We ran binary-encounter-Bethe (BEB) theory on G0W0 levels//ωB97X-D3(BJ) on gaseous TiMeF2 (name: difluoro(methyl)titanium) (remark: not checked against measurements) and found that its Maxwellian electron-impact ionization rate coefficient at Te = 2 eV is 1.6e-16 m³/s, its Maxwellian electron-impact ionization rate coefficient at Te = 3 eV is 1.3e-15 m³/s, its Maxwellian electron-impact ionization rate coefficient at Te = 5 eV is 9.5e-15 m³/s and its Maxwellian electron-impact ionization rate coefficient at Te = 10 eV is 5.4e-14 m³/s. When gaseous YCl2Br (name: bromodichloroyttrium) is calculated with binary-encounter-Bethe (BEB) theory on G0W0 levels//ωB97X-D3(BJ) (remark: not checked against measurements), the Maxwellian electron-impact ionization rate coefficient at Te = 2 eV is 3.9e-16 m³/s, the Maxwellian electron-impact ionization rate coefficient at Te = 3 eV is 3.6e-15 m³/s, the Maxwellian electron-impact ionization rate coefficient at Te = 5 eV is 2.4e-14 m³/s and the Maxwellian electron-impact ionization rate coefficient at Te = 10 eV is 1.2e-13 m³/s. We ran binary-encounter-Bethe (BEB) theory on Hartree-Fock orbitals with an ωB97M-V threshold on gaseous RuF(CO) (name: carbonylfluororuthenium) (remark: not checked against measurements; its ionization threshold is unsure) and found that its Maxwellian electron-impact ionization rate coefficient at Te = 2 eV is 1.7e-16 m³/s and its Maxwellian electron-impact ionization rate coefficient at Te = 3 eV is 1.3e-15 m³/s. We ran binary-encounter-Bethe (BEB) theory on G0W0 levels//ωB97X-D3(BJ) on gaseous SnMe2(NH2) (name: amidodimethyltin) (remark: not checked against measurements) and found that its Maxwellian electron-impact ionization rate coefficient at Te = 2 eV is 7.7e-16 m³/s, its Maxwellian electron-impact ionization rate coefficient at Te = 3 eV is 4.7e-15 m³/s, its Maxwellian electron-impact ionization rate coefficient at Te = 5 eV is 2.5e-14 m³/s and its Maxwellian electron-impact ionization rate coefficient at Te = 10 eV is 1.1e-13 m³/s. When gaseous HfH2Cl (name: chlorodihydridohafnium) is calculated with binary-encounter-Bethe (BEB) theory on G0W0 levels//ωB97X-D3(BJ) (remark: not checked against measurements), the Maxwellian electron-impact ionization rate coefficient at Te = 2 eV is 4.9e-16 m³/s, the Maxwellian electron-impact ionization rate coefficient at Te = 3 eV is 3.3e-15 m³/s, the Maxwellian electron-impact ionization rate coefficient at Te = 5 eV is 1.8e-14 m³/s and the Maxwellian electron-impact ionization rate coefficient at Te = 10 eV is 8.2e-14 m³/s. We ran binary-encounter-Bethe (BEB) theory on G0W0 levels//ωB97X-D3(BJ) on gaseous MnS2 (name: manganese disulfide) (remark: not checked against measurements; spin-contaminated) and found that its Maxwellian electron-impact ionization rate coefficient at Te = 2 eV is 5.1e-16 m³/s, its Maxwellian electron-impact ionization rate coefficient at Te = 3 eV is 3.8e-15 m³/s, its Maxwellian electron-impact ionization rate coefficient at Te = 5 eV is 2.2e-14 m³/s and its Maxwellian electron-impact ionization rate coefficient at Te = 10 eV is 9.6e-14 m³/s. When gaseous GaH2F (name: fluorodihydridogallium) is calculated with binary-encounter-Bethe (BEB) theory on G0W0 levels//ωB97X-D3(BJ) (remark: not checked against measurements), the Maxwellian electron-impact ionization rate coefficient at Te = 2 eV is 4.7e-17 m³/s, the Maxwellian electron-impact ionization rate coefficient at Te = 3 eV is 5.4e-16 m³/s, the Maxwellian electron-impact ionization rate coefficient at Te = 5 eV is 4.4e-15 m³/s and the Maxwellian electron-impact ionization rate coefficient at Te = 10 eV is 2.7e-14 m³/s. When gaseous MoO(OMe)2 (name: dimethoxooxomolybdenum) is calculated with binary-encounter-Bethe (BEB) theory on G0W0 levels//ωB97X-D3(BJ) (remark: not checked against measurements; a ground state's spin is unsure), the Maxwellian electron-impact ionization rate coefficient at Te = 2 eV is 7.8e-16 m³/s, the Maxwellian electron-impact ionization rate coefficient at Te = 3 eV is 4.6e-15 m³/s, the Maxwellian electron-impact ionization rate coefficient at Te = 5 eV is 2.4e-14 m³/s and the Maxwellian electron-impact ionization rate coefficient at Te = 10 eV is 1.2e-13 m³/s. We ran binary-encounter-Bethe (BEB) theory on G0W0 levels//ωB97X-D3(BJ) on gaseous MoOS (name: oxosulfidomolybdenum) (remark: not checked against measurements) and found that its Maxwellian electron-impact ionization rate coefficient at Te = 2 eV is 6.2e-16 m³/s, its Maxwellian electron-impact ionization rate coefficient at Te = 3 eV is 4.1e-15 m³/s, its Maxwellian electron-impact ionization rate coefficient at Te = 5 eV is 2.2e-14 m³/s and its Maxwellian electron-impact ionization rate coefficient at Te = 10 eV is 9.5e-14 m³/s. When gaseous MnMe(CO)2 (name: dicarbonyl(methyl)manganese) is calculated with binary-encounter-Bethe (BEB) theory on G0W0 levels//ωB97X-D3(BJ) (remark: not checked against measurements), the Maxwellian electron-impact ionization rate coefficient at Te = 2 eV is 7.2e-16 m³/s, the Maxwellian electron-impact ionization rate coefficient at Te = 3 eV is 4e-15 m³/s, the Maxwellian electron-impact ionization rate coefficient at Te = 5 eV is 2e-14 m³/s and the Maxwellian electron-impact ionization rate coefficient at Te = 10 eV is 9.5e-14 m³/s. We ran binary-encounter-Bethe (BEB) theory on G0W0 levels//ωB97X-D3(BJ) on gaseous Si(OH)(OMe)3 (name: hydroxytrimethoxysilane) (remark: not checked against measurements) and found that its Maxwellian electron-impact ionization rate coefficient at Te = 2 eV is 2.3e-16 m³/s, its Maxwellian electron-impact ionization rate coefficient at Te = 3 eV is 2.4e-15 m³/s, its Maxwellian electron-impact ionization rate coefficient at Te = 5 eV is 1.8e-14 m³/s and its Maxwellian electron-impact ionization rate coefficient at Te = 10 eV is 1.1e-13 m³/s. When gaseous Mo(iPr)Cl5 (name: pentachloro(isopropyl)molybdenum) is calculated with binary-encounter-Bethe (BEB) theory on G0W0 levels//ωB97X-D3(BJ) (remark: not checked against measurements), the Maxwellian electron-impact ionization rate coefficient at Te = 2 eV is 7.9e-16 m³/s, the Maxwellian electron-impact ionization rate coefficient at Te = 3 eV is 6.8e-15 m³/s, the Maxwellian electron-impact ionization rate coefficient at Te = 5 eV is 4.5e-14 m³/s and the Maxwellian electron-impact ionization rate coefficient at Te = 10 eV is 2.3e-13 m³/s. When gaseous PH2(SH) (name: (sulfanyl)phosphine) is calculated with binary-encounter-Bethe (BEB) theory on G0W0 levels//ωB97X-D3(BJ) (remark: not checked against measurements), the Maxwellian electron-impact ionization rate coefficient at Te = 2 eV is 3.3e-16 m³/s, the Maxwellian electron-impact ionization rate coefficient at Te = 3 eV is 2.6e-15 m³/s, the Maxwellian electron-impact ionization rate coefficient at Te = 5 eV is 1.5e-14 m³/s and the Maxwellian electron-impact ionization rate coefficient at Te = 10 eV is 7.3e-14 m³/s. When gaseous SbCl3(SMe2) (name: trichloro(dimethyl sulfide)antimony) is calculated with binary-encounter-Bethe (BEB) theory on Hartree-Fock orbitals with an ωB97M-V threshold (remark: not checked against measurements), the Maxwellian electron-impact ionization rate coefficient at Te = 2 eV is 5.7e-16 m³/s, the Maxwellian electron-impact ionization rate coefficient at Te = 3 eV is 4.7e-15 m³/s, the Maxwellian electron-impact ionization rate coefficient at Te = 5 eV is 3.1e-14 m³/s and the Maxwellian electron-impact ionization rate coefficient at Te = 10 eV is 1.6e-13 m³/s. When gaseous Ge(OH)(iPr-amd) (name: (N,N'-diisopropylacetamidinato)(hydroxo)germanium) is calculated with binary-encounter-Bethe (BEB) theory on G0W0 levels//ωB97X-D3(BJ) (remark: not checked against measurements), the Maxwellian electron-impact ionization rate coefficient at Te = 2 eV is 1e-15 m³/s, the Maxwellian electron-impact ionization rate coefficient at Te = 3 eV is 7.3e-15 m³/s, the Maxwellian electron-impact ionization rate coefficient at Te = 5 eV is 4.5e-14 m³/s and the Maxwellian electron-impact ionization rate coefficient at Te = 10 eV is 2.3e-13 m³/s. When gaseous HfCpH2 (name: (cyclopentadienyl)dihydridohafnium) is calculated with binary-encounter-Bethe (BEB) theory on G0W0 levels//ωB97X-D3(BJ) (remark: not checked against measurements), the Maxwellian electron-impact ionization rate coefficient at Te = 2 eV is 1.3e-15 m³/s, the Maxwellian electron-impact ionization rate coefficient at Te = 3 eV is 7.3e-15 m³/s, the Maxwellian electron-impact ionization rate coefficient at Te = 5 eV is 3.6e-14 m³/s and the Maxwellian electron-impact ionization rate coefficient at Te = 10 eV is 1.5e-13 m³/s. We ran binary-encounter-Bethe (BEB) theory on G0W0 levels//ωB97X-D3(BJ) on gaseous MoSCl (name: chlorosulfidomolybdenum) (remark: not checked against measurements) and found that its Maxwellian electron-impact ionization rate coefficient at Te = 2 eV is 5.4e-16 m³/s, its Maxwellian electron-impact ionization rate coefficient at Te = 3 eV is 4e-15 m³/s, its Maxwellian electron-impact ionization rate coefficient at Te = 5 eV is 2.3e-14 m³/s and its Maxwellian electron-impact ionization rate coefficient at Te = 10 eV is 1.1e-13 m³/s. We ran binary-encounter-Bethe (BEB) theory on Hartree-Fock orbitals with an ωB97M-V threshold on gaseous Sb(OH)(OiPr)2 (name: hydroxodiisopropoxoantimony) (remark: not checked against measurements) and found that its Maxwellian electron-impact ionization rate coefficient at Te = 2 eV is 3.2e-16 m³/s, its Maxwellian electron-impact ionization rate coefficient at Te = 3 eV is 3.1e-15 m³/s, its Maxwellian electron-impact ionization rate coefficient at Te = 5 eV is 2.4e-14 m³/s and its Maxwellian electron-impact ionization rate coefficient at Te = 10 eV is 1.4e-13 m³/s.